Computed values

crystal, system, theory, remark, result
amorphous InGaZnO4 generated with a cooling rate of 3 K/ps, "Ga atom (bonded to 4 O at 1.82 to 1.87 Å), defect-free, quenched sample 2", r²SCAN, such values missed their lab check; a learned potential made the glass, ⁷¹Ga C_Q 12.5 MHz; ηQ 0.57
non-crystalline Ga-Zn oxide of metal composition Ga:Zn = 1:2, "Ga atom (bonded to 4 O; 3.53 Å from the defect) at an O vacancy holding one H (charge +1; as H on metal; the missing O was bonded to 2 Ga and 1 Zn; nearest metals Ga at 1.7 Å, Zn at 2.9 Å, Ga at 3.0 Å, Zn at 3.4 Å and Zn at 3.4 Å)", r²SCAN, such values missed their lab check; a learned potential made the glass, ⁷¹Ga C_Q 27.4 MHz; ηQ 0.06
non-crystalline In–Ga–Zn oxide with [In]:[Ga]:[Zn] = 2:1:2, "Ga atom (bonded to 5 O at 1.84 to 2.12 Å), defect-free, quenched sample 1", r2SCAN with semicore states, such values missed their lab check; a learned potential made the glass, ⁷¹Ga C_Q 19.4 MHz
non-crystalline In-Ga oxide of metal composition In:Ga = 1:1, "Ga atom (bonded to 4 O; 2.34 Å from the defect) at interstitial H (charge -1; as H on metal; nearest metals In at 1.8 Å, Ga at 2.3 Å, Ga at 2.9 Å, In at 3.0 Å and Ga at 3.2 Å)", r²SCAN, such values missed their lab check; a learned potential made the glass; usually not the lowest form at this charge, ⁷¹Ga C_Q -24.6 MHz; ηQ 0.20
non-crystalline In–Ga–Zn oxide with [In]:[Ga]:[Zn] = 3:2:1, "Ga atom (bonded to 4 O; to 5 O without the defect; 2.17 Å from the defect) at an O vacancy (charge 0; the missing O was bonded to 2 In and 2 Ga; nearest metals In at 1.9 Å, Ga at 2.2 Å, In at 2.3 Å, Ga at 2.4 Å and In at 2.9 Å)", LAK on r2SCAN geometries, such values missed their lab check; a learned potential made the glass, ⁷¹Ga C_Q -14.7 MHz
amorphous Ga2O3, "Ga atom (bonded to 4 O at 1.80 to 1.89 Å) (the lower in coupling of 2 such), defect-free, quenched sample 3", LAK on r2SCAN geometries, such values missed their lab check; a learned potential made the glass, ⁷¹Ga C_Q -18.8 MHz
non-crystalline In–Ga–Zn oxide with [In]:[Ga]:[Zn] = 1:2:1, "Ga atom (bonded to 4 O at 1.80 to 1.87 Å), defect-free, quenched sample 1", HSE06 on r2SCAN geometries, such values missed their lab check; a learned potential made the glass, ⁷¹Ga C_Q 30.5 MHz
non-crystalline In–Ga–Zn oxide with [In]:[Ga]:[Zn] = 3:1:1, "Ga atom (neighbours O at 1.86, 1.90, 1.97 and 2.03 Å; H at 1.67 Å; nearest metal Zn at 2.94 Å; 1.67 Å from the defect) at an O vacancy holding two H (charge +2; as one H on metal and a hydroxyl; the missing O was bonded to 3 In and 1 Ga; nearest metals Ga at 1.7 Å, In at 2.3 Å, In at 2.6 Å, In at 2.9 Å and In at 3.3 Å)", HSE06 on r2SCAN geometries, such values missed their lab check; a learned potential made the glass, ⁷¹Ga C_Q -8.0 MHz; ηQ 0.23